{"compound": "MgCd2InPd6Si2", "space_group": "R3m", "method": "PET-OMat-S (machine-learned potential)", "remark": "doubtful: the cell and its end members may not have kept one structure", "mixing enthalpy with respect to R3m MgCdPd₃Si and R3m CdInPd₃Si [meV/atom]": -0.869}